Computed values

r2SCAN ΔSCF on r2SCAN+rVV10 geometries predicts that a surface Ti atom (bonded to 5 N, and to C of the adsorbate; 0.1 Å below the adsorbate-free surface's top heavy atom; one of 2 alike) beside intact adsorbed BMe3 on bare (100) face of TiN (coverage = 0.86/nm2) (remark: its lab check passed, but had no case like this) has a Ti 2p3/2 BE shift from the substrate signal of 0.06 eV, an initial-state term of ΔEB(Ti 2p3/2) relative to the substrate line of 0.16 eV and a ΔBE_final(Ti 2p3/2) vs. substrate peak of -0.10 eV.
r2SCAN ΔSCF on r2SCAN+rVV10 geometries gives a surface Ti atom (bonded to 5 O, and to Cl of the adsorbate; 1.0 Å below the adsorbate-free surface's top heavy atom) beside reacted SiMe3Cl (split into C3H9Si (on O) and Cl (on Ti)) on pristine (110) facet of rutile-type TiO2 (coverage = 0.87/nm2) (remark: its lab check passed, but had no case like this; other products may be lower; less sure, as electrons probably drifted into a level that the hole pulls down; less sure for a transition metal in a compound) a Ti 2p3/2 BE shift from the substrate signal of 0.20 eV and a ΔBE_final(Ti 2p3/2) vs. substrate peak of 0.02 eV.